First-principles data

We ran r2SCAN+rVV10 on EtOH adsorbed on aminated monoclinic HfO2(001), with 3.8 bridging NH2 and 3.8 bridging OH per nm² (coverage 0.95 per nm², intact) (remark: the surface is metastable, as it has a lower form) and found that its surface deformation energy is 0.27 eV, its adsorbate deformation energy is 0.04 eV, its interaction energy (E_int) of the distorted fragments, adsorbate and surface is -1.41 eV and its E_ads,nl (nonlocal dispersion part of the adsorption energy) is -0.28 eV.
We ran r2SCAN+rVV10 on MeSO3H adsorbed on hydroxylated anatase TiO2(001), with 4.7 terminal OH per nm² (coverage 0.78 per nm², intact) (remark: the real surface's reconstruction is left out; at best metastable, as a reacted form is lower in r2SCAN+rVV10) and found that its surface deformation energy is 0.39 eV, its adsorbate deformation energy is 0.24 eV, its interaction energy (E_int) of the distorted fragments, adsorbate and surface is -1.66 eV and its E_ads,nl (nonlocal dispersion part of the adsorption energy) is -0.19 eV.
We ran r2SCAN+rVV10 on EtSH adsorbed on hydroxylated α-Al2O3(0001), with 15.3 bridging OH per nm² (coverage 0.73 per nm², intact) and found that its surface deformation energy is 0.02 eV, its adsorbate deformation energy is 0.00 eV, its interaction energy (E_int) of the distorted fragments, adsorbate and surface is -0.60 eV and its E_ads,nl (nonlocal dispersion part of the adsorption energy) is -0.25 eV.
We ran r2SCAN+rVV10 on ZnMe2 adsorbed on Si(100)-(2×1), with one H on each dimer atom (coverage 0.85 per nm², intact) (remark: at best metastable, as a reacted form is lower in r2SCAN+rVV10) and found that its surface deformation energy is 0.01 eV, its adsorbate deformation energy is 0.00 eV, its interaction energy (E_int) of the distorted fragments, adsorbate and surface is -0.40 eV and its E_ads,nl (nonlocal dispersion part of the adsorption energy) is -0.26 eV.
When 3-hexyne adsorbed on α-cristobalite SiO2(101) with 2.4 OSiMe3 and 2.4 OH per nm² (coverage 0.61 per nm², intact) is calculated with r2SCAN+rVV10 (remark: distant slab atoms move, so it may depend on the cell's size; one of several forms of this termination; at best metastable, as a reacted form is lower in r2SCAN+rVV10), the surface deformation energy is 0.24 eV, the adsorbate deformation energy is 0.01 eV, the interaction energy (E_int) of the distorted fragments, adsorbate and surface is -0.99 eV and the E_ads,nl (nonlocal dispersion part of the adsorption energy) is -0.54 eV.
We ran r2SCAN+rVV10 on NH2 adsorbed on bare Ru(0001) (coverage 0.99 per nm², intact) and found that its surface deformation energy is 0.12 eV, its adsorbate deformation energy is 0.02 eV, its interaction energy (E_int) of the distorted fragments, adsorbate and surface is -3.41 eV, its E_ads,nl (nonlocal dispersion part of the adsorption energy) is -0.18 eV, its ΔZPE_ads is 0.19 eV and its maximum adsorbate vibrational wavenumber (harmonic approximation) is 3513 cm-1.
When HfCl4 on TiN(111) with surface NH groups at full coverage in the next nitrogen lattice positions (coverage 1.08 per nm², intact) is calculated with r2SCAN+rVV10 (remark: an idealized termination), the surface deformation energy is 1.08 eV, the adsorbate deformation energy is 3.41 eV, the interaction energy (E_int) of the distorted fragments, adsorbate and surface is -6.12 eV, the E_ads,nl (nonlocal dispersion part of the adsorption energy) is -0.68 eV, the ΔZPE_ads is 0.02 eV and the maximum adsorbate vibrational wavenumber (harmonic approximation) is 301 cm-1.
We ran r2SCAN+rVV10 on pyrrole adsorbed on bare monoclinic WO3(001) (coverage 0.92 per nm², intact) and found that its surface deformation energy is 0.19 eV, its adsorbate deformation energy is 0.08 eV, its interaction energy (E_int) of the distorted fragments, adsorbate and surface is -1.22 eV and its E_ads,nl (nonlocal dispersion part of the adsorption energy) is -0.40 eV.
We ran r2SCAN+rVV10 on W(NtBu)2(NMe2)2 adsorbed on β-Si3N4(0001) with 6.0 NH2 and 6.0 NH per nm² (coverage 0.67 per nm², intact) and found that its surface deformation energy is 0.01 eV, its adsorbate deformation energy is 0.05 eV, its interaction energy (E_int) of the distorted fragments, adsorbate and surface is -0.87 eV and its E_ads,nl (nonlocal dispersion part of the adsorption energy) is -0.63 eV.
When GaEt3 adsorbed on a free sheet of graphene (coverage 0.77 per nm², intact) is calculated with r2SCAN+rVV10, the surface deformation energy is 0.00 eV, the adsorbate deformation energy is 0.01 eV, the interaction energy (E_int) of the distorted fragments, adsorbate and surface is -0.70 eV and the E_ads,nl (nonlocal dispersion part of the adsorption energy) is -0.45 eV.
We ran r2SCAN+rVV10 on AlMe3 adsorbed on bare β-Mo2N(001) (coverage 0.69 per nm², intact) (remark: the surface is metastable, as it has a lower form) and found that its surface deformation energy is 0.34 eV, its adsorbate deformation energy is 1.44 eV, its interaction energy (E_int) of the distorted fragments, adsorbate and surface is -4.42 eV and its E_ads,nl (nonlocal dispersion part of the adsorption energy) is -0.60 eV.
When Pd(acac)2 on the bare copper (111) surface (coverage 0.67 per nm², intact) is calculated with r2SCAN+rVV10, the surface deformation energy is 0.03 eV, the adsorbate deformation energy is 0.14 eV, the interaction energy (E_int) of the distorted fragments, adsorbate and surface is -2.14 eV and the E_ads,nl (nonlocal dispersion part of the adsorption energy) is -1.13 eV.